DFT results

MACE-MPA-0 (machine-learned potential) run on CdSn5Te6 (space group C2/m), ε_biax = +3% in the (001) plane finished: mean atomic volume = 32.9 Å³/atom
DFT-PBEsol run on Mo2WCo3AlGe2 (space group Pm) finished: mean atomic volume = 13.1 Å³/atom